First-principles data

Task: estimate the r2SCAN+rVV10 result for CrSiO₇Te (R3̄m, #166).
Answer: density 3.69 g/cm^3, energy above the convex hull of competing phases 218 meV/atom and cohesive energy per atom 4.88 eV/atom

Q: What does r²SCAN give for K5CdP2I (P63/mmc)?
A: The density is 2.53 g/cm^3 and the cohesive energy per atom is 2.21 eV/atom.

Task: estimate the r²SCAN result for NaCuSO₄F (C2/c, #15).
Answer: density 3.61 g/cm^3, energy above the convex hull of competing phases -8 meV/atom and cohesive energy per atom 4.19 eV/atom

Q: What does r2SCAN+U give for BiFe3O6 (Pna21)?
A: The density is 6.47 g/cm^3 and the energy above the convex hull of competing phases is 42 meV/atom.

Task: estimate the r2SCAN+rVV10 result for RuAg₃Cl₆ (P2/m, #10).
Answer: density 5.05 g/cm^3, energy above the convex hull of competing phases 16 meV/atom, cohesive energy per atom 3.12 eV/atom and N(E_F) 0.27 per eV per atom

Q: What does r²SCAN give for CuSc3O5 (Pmn21)?
A: The density is 4.20 g/cm^3 and the cohesive energy per atom is 6.58 eV/atom.

Task: estimate the r²SCAN result for Hf₄Sc₃N₈ (C2/m, #12).
Answer: density 8.77 g/cm^3, energy above the convex hull of competing phases 79 meV/atom, cohesive energy per atom 7.02 eV/atom and N(E_F) 0.11 per eV per atom

Task: estimate the r2SCAN+rVV10 result for Ru₂O₅ (C2/c, #15).
Answer: density 6.41 g/cm^3, cohesive energy per atom 5.02 eV/atom and N(E_F) 0.057 per eV per atom